Simulation summary

Ba₂CaZnO₄ [Cmmm] by DFT (PBEsol) (remark: doubtful: the cell and its end members may not have kept one structure) => ΔH_mix relative to Ca₃ZnO₄ (Cmmm) and Ba₃ZnO₄ (Cmmm) 102.7 meV/atom